Task: estimate the transition-state theory on HSE06-D3(BJ)//r2SCAN+rVV10 result for MoCl5 adsorbed on a full inhibitor layer of acetylacetone (enol) (bound by Hacac + OH* → C5H7O2* + H2O; 3.3 per nm²) on amorphous HfO2 with 6.7 OH per nm² (1.19 nm² cell) (remark: not checked against measurements; an electron may have moved between the precursor and the surface; its electronic state is in doubt; one patch of a glass that a learned potential made; the adsorbed precursor is ionized, so this holds only at about one per cell; with estimated vibrations).
Answer: Arrhenius activation energy of molecular desorption at 400 °C 0.73 eV, log10 of the first-order rate constant for molecular desorption in s⁻¹ at 250 °C 9.3, log10 of the first-order rate constant for molecular desorption in s⁻¹ at 400 °C 10.9 and log10 of the first-order rate constant for molecular desorption in s⁻¹ at 550 °C 11.9